Computed values

When Zn(NH3)CO3 [Pna21, No. 33] is calculated with r²SCAN+rVV10, the compression modulus is 25 GPa.

We ran r2SCAN on Ta5WMo4 [P4/mmm, No. 123] and found that its ρλ along the worst axis is 11.2 ×10⁻¹⁶ Ω m².